First-principles data

Q: What does DD-PBE0 on HSE06 geometries give for W<sub>i</sub> in monoclinic hafnium oxide (space group P2<sub>1</sub>/c, #14) (charge +3, spin 1/2, about C1 symmetry, nucleus: O with 1 W at 2.08 Å and 3 Hf at 2.10 to 2.29 Å, 2.08 Å from the atom with the most spin)?
A: The ¹⁷O hyperfine coupling (A<sub>xx</sub> + A<sub>yy</sub> + A<sub>zz</sub>)/3 is -3.57 MHz, the b(¹⁷O) in A∥ = a + 2b is -4.65 MHz, the quadrupolar coupling constant χ of oxygen-17 is -3.38 MHz and the N↑ − N↓ in the atom's Voronoi cell is 0.033 electrons.

Q: What does r2SCAN+rVV10 in VASP give for SiCl2 adsorbed on α-cristobalite SiO2(101) with 4.9 single silanols per nm² (coverage 0.61 per nm², intact) (remark: this method missed its lab check; at best metastable, as a reacted form is lower in r2SCAN+rVV10)?
A: The electronic adsorption energy ΔE<sub>ads</sub>, exothermic negative is -0.87 eV.

Q: What does LDA give for the perovskite compound BaSnO<sub>3</sub> ((001) film at +3% biaxial strain, space group Fmmm, pseudocubic axes a ≤ b) (remark: the same calculation in PBEsol on the r2SCAN+rVV10 structure missed its lab check; its symmetry isn't settled; the gap is narrow, which makes responses unsure)?
A: The high-frequency dielectric constant along a is 5.12, the high-frequency dielectric constant along b is 5.13 and the high-frequency relative permittivity parallel to the c axis is 5.01.

Q: What does RPBE ΔSCF on r2SCAN+rVV10 geometries give for an O atom (bonded to C, and to Ti of the surface; accepting an H bond from O) of intact adsorbed hexafluoroacetylacetone (enol) on bare TiN(100) (coverage 0.86 per nm²) (remark: not checked against measurements; at best metastable, as a reacted form is lower)?
A: The core-level O 1s binding-energy shift (relative to O bonded to C in gaseous Hhfac, after adding the adsorbate-free surface's work function) is -4.65 eV.

Q: What does PBE0-D3(BJ)//ωB97X-D3(BJ) give for the gas-phase reaction WF6 + Si(OCH3)(OSiH3)3 → W(OSi(OSiH3)3)F5 + CH3F (second reactant: a molecular model of a methoxy group; surface modeled: silica) (remark: not checked against measurements)?
A: The Δ‡H at 298 K (singlet PES, referenced to separated reactants) is 227.8 kJ/mol.

Q: What does ωB97M-V with measured sublimation enthalpies and rev-vdW-DF2's formation energy of the solid give for the reaction Ru(C6H6)(chd)(g) + Al(CH3)3(g) → RuAl(s) + chd(g) + 25/21 C6H6(g) + 3/14 H2(g) + 13/7 CH4(g) (chd: 1,3-cyclohexadiene) (remark: this method missed its lab check)?
A: The change in enthalpy on reaction, ΔH, at 298 K is -3.00 eV.

Task: estimate the HSE06 on r2SCAN+rVV10 geometries result for wurtzite AlN with a V_Al–O_N pair at the 180° (21-30) domain boundary (kinked IDB*, kink spacing 2½ cells, migrating by kink motion, charge state -2, defect at fractional coordinates (0.333, 0.667, 0) and (-0.333, 0.333, 0) of the nonpolar parent cell, one defect per 82 Å² of wall) (remark: not checked against measurements; uncorrected for its images' field, which can attract the wall).
Answer: overall energy barrier for the domain wall to pass the defect, easier direction 1.660 eV and overall barrier to wall passage through the defect, higher-barrier direction 1.763 eV

Task: estimate the r²SCAN result for the 13 O atoms (those within 4 Å of the defect) at an O vacancy (charge +2; the missing O was bonded to 1 In, 1 Ga and 1 Zn; nearest metals Ga at 2.3 Å, In at 2.5 Å, Zn at 2.7 Å, Ga at 2.7 Å and Ga at 3.2 Å) in non-crystalline InGaZnO<sub>4</sub> (remark: not checked against measurements; a learned potential made the glass; without the cell's charged background, about 0.2 eV higher per unit of positive charge).
Answer: mean initial-state O 1s core-level shift (CLS) in binding energy vs. the same atoms without the defect 0.26 eV

Q: What does LAK on r2SCAN geometries give for an In atom (bonded to 6 O at 2.10 to 2.47 Å) in amorphous indium-gallium oxide (1:1 In:Ga) (quenched structure 1, no defects) (remark: such values missed their lab check, which had only other elements; a learned potential made the glass; the sign means little, as η is near 1)?
A: The nuclear quadrupole interaction constant C_Q(¹¹⁵In) is 147 MHz.

Task: estimate the RPBE//rev-vdW-DF2 result for Ta(CH<sub>3</sub>)<sub>2</sub>(NH<sub>2</sub>)Cl<sub>2</sub>* on the N-terminated ε-TaN(10-11) surface (remark: the same calculation in rev-vdW-DF2 missed its lab check; some starts fell apart, so it may be short-lived).
Answer: formation energy w.r.t. Ta(s) + CH<sub>4</sub>(g) + HCl(g) + NH<sub>3</sub>(g) + H<sub>2</sub>(g) -2.31 eV

Q: What does ωB97M-V//ωB97X-D3(BJ) give for gas-phase bond cleavage in POBr<sub>2</sub>⁻ yielding POBr + Br⁻ (remark: not checked against measurements)?
A: The 0 K dissociation energy is 1.53 eV.

Task: estimate the rev-vdW-DF2 result for Ni(CH3NC(CH3)NCH2)(Me-amd) adsorbed on Ni-terminated δ-Ni2Si(100) (axes b < a < c) (Me-amd: N,N'-dimethylacetamidinate).
Answer: Bader charge on the adsorbate (net) -1.09 e, ΔWF on adsorption, 1.57 nm² per adsorbate -1.24 eV and highest unscaled harmonic adsorbate frequency ω<sub>max</sub> 3068 cm^-1

Task: estimate the r²SCAN result for InGaZnO4 (R3m) with Mg on 25% of the Zn sites (3.1×10²¹ cm⁻³) (crystal with Ga and Zn in separate layers, periodic array of neutral dopants, at the undoped r2SCAN lattice) (remark: not checked against measurements).
Answer: average linear lattice expansion if the cell were free to relax -0.042 %, fractional change in the c lattice constant if the supercell were relaxed -0.466 %, in-plane lattice strain (⊥ c) on relaxing the cell 0.169 %, linear lattice strain per unit dopant concentration -0.14 Å^3 and theoretical lattice-strain contribution to the doping-induced band gap change 0.016 eV

Task: estimate the r²SCAN result for In on Al's site near the interface of amorphous Al2O3 on amorphous InGaZn4O7 (0.2 Å into the amorphous InGaZn4O7 from interface 1, at a site bonded to 5 O) (remark: one site in one model; shallow levels aren't counted).
Answer: most stable charge state over the full E<sub>F</sub> range of the a-InGaZn<sub>4</sub>O<sub>7</sub> bandgap 0.00 e

Task: estimate the r2SCAN+rVV10 on rescaled rev-vdW-DF2 geometries result for Ru in place of one Al atom 4.0 Å below the Al-terminated Al3Ti(110) surface (remark: the same calculation in rev-vdW-DF2 missed its lab check on pure metals).
Answer: E<sub>f</sub>(Ru_Al) with respect to solid Ru and Al 0.81 eV

Task: estimate the PBEsol on HSE06 geometries result for Cr<sub>In</sub> in bixbyite indium oxide (charge 0, spin 3/2, on the In site with 6 O at a mean 2.18 Å, about S6 symmetry, nucleus: O with 1 Cr at 2.05 Å and 3 In at 2.16 to 2.23 Å, 2.05 Å from the atom with the most spin, mean of 6 alike).
Answer: ¹⁷O hyperfine coupling (A<sub>xx</sub> + A<sub>yy</sub> + A<sub>zz</sub>)/3 -0.27 MHz, b(¹⁷O) in A∥ = a + 2b 1.34 MHz, quadrupolar coupling constant χ of oxygen-17 1.56 MHz and N↑ − N↓ in the atom's Voronoi cell 0.006 electrons

Task: estimate the a collision-limit estimate on PBE0-D3(BJ) result for the gas-phase reaction Hf(CF3)Cl3 → Hf(CF3)Cl2 + Cl (remark: not checked against measurements; a species has a lower, rearranged form).
Answer: log10(k∞,max/s⁻¹) at 200 °C -38.8, log10(k∞,max/s⁻¹) at 300 °C -28.9 and log10(k∞,max/s⁻¹) at 400 °C -21.9

Q: What does r2SCAN ΔSCF on r2SCAN+rVV10 geometries give for a surface Si atom (bonded to 3 Si, and to Sn of the adsorbate; level with the adsorbate-free surface's top heavy atom) beside the adsorbed product of the step Si-H* + Sn(NMe2)4 → Si-Sn(NMe2)3* + HNMe2 on H-terminated Si(100)-(2×1) (one H per dimer atom) (adsorbed at a surface density of 0.85 × 10¹⁴ per cm²) (remark: its lab check passed, but had no case like this; the product may have lower forms)?
A: The Si 2p3/2 core-level binding energy (CLBE, from the surface's pre-adsorption vacuum level, aligned to one measured peak) is 103.99 eV, the XPS chemical shift of Si 2p3/2 from the substrate component is 0.14 eV, the initial-state contribution to the substrate-referenced silicon 2p3/2 binding-energy shift is 0.14 eV and the ΔBE_final(Si 2p3/2) vs. substrate peak is 0.00 eV.

Task: estimate the optB88-vdW//rev-vdW-DF2 result for a (1 1 0)-oriented surface of NiSi (nickel monosilicide) (space group Pnma, #62) (outer planes as cut: Ni2/Si/Si/Ni at depths of 0.0/0.5/0.9/1.4 Å, axes: 5.2 × 3.4 × 5.6 Å) (remark: not checked against measurements).
Answer: surface formation energy (at mid-range chemical potentials) 2.17 J/m2

Q: What does PBEsol + Boltzmann transport with a constant mean free path give for face-centered cubic aluminum (r2SCAN-optimized geometry) (remark: the same calculation in r2SCAN missed its lab check)?
A: The apparent carrier concentration from the magnitude of the mean Hall coefficient at 295 K is 15.2 ×10²² cm⁻³ and the Hall mobility at 295 K divided by the mean free path in nm is 0.814 cm² V⁻¹ s⁻¹.

Task: estimate the LDA result for w-AlN:Lu with Lu at 16.7% of cation sites (film orientation (0001), biaxial strain -2%, one Al<sub>40</sub>Lu<sub>8</sub>N<sub>48</sub> SQS, switching path: uniform, via layered hexagonal) (remark: not checked against measurements).
Answer: energy barrier for polarization reversal 507.0 meV per formula unit, end-point energy difference of the switching path (final minus initial) at fixed dopant arrangement 3.7 meV per formula unit and P<sub>s</sub> = ΔP/2 along the c axis 134.0 μC/cm²

Q: What does PBEsol ΔSCF on r2SCAN+rVV10 geometries give for a surface Ir atom (bonded to 9 Ir, and to C of the adsorbate; 1.1 Å below the adsorbate-free surface's top heavy atom) beside reacted ZnEt2 (split into C2H5Zn (on Ir) and C2H5 (on Ir)) on Ir(111)-(2×2) with 0.25 ML of O in fcc sites (adsorbed at a surface density of 0.98 × 10¹⁴ per cm²) (remark: its lab check passed, but had no case like this; other products may be lower)?
A: The Ir 4f7/2 core-level binding energy relative to E<sub>F</sub> (calibrated against one experimental peak) is 60.32 eV and the XPS chemical shift of Ir 4f7/2 from the substrate component is -0.49 eV.

Task: estimate the r2SCAN+rVV10 result for a free-standing (001) film of 6 cation layers cut from polar orthorhombic (Pca21) HfO2 (polar axis c, 1×2 cell, with 2 × (OH⁻ added on the positive face and H⁺ added on the negative face), doped with 2 Dy for Hf and 1 O vacancy per 52 Å² cell, dopants in the outermost cation layer at the polarization's positive face) (remark: this method missed its lab check; includes a lasting rearrangement of the host; the doped film is only metastable with the dopants in the middle).
Answer: segregation energy from the film's middle (negative if favorable) -0.189 eV per Dy

Task: estimate the r²SCAN result for F-43m SiGe containing 3.7×10²⁰ cm⁻³ of In_Si defects (1.56% of Si sites) (neutral dopants arranged periodically in an ordered alloy, cell fixed to the undoped r2SCAN cell) (remark: the same calculation in HSE06 missed its lab check).
Answer: spin-orbit-induced change in the Drude effective mass of the dopant-free host with the same number of holes in rigid bands 14 %